compound, symmetry, case, method, remark, electron affinity χ [eV]
orthorhombic MnTeMoO₆, P2₁2₁2, "atomically thin sheet, 1 ML", r2SCAN+rVV10, not the ground state, 4.8
Ga2BN3, Imm2, "(100) surface, 7.4 Å film", HSE12s, -, 3.1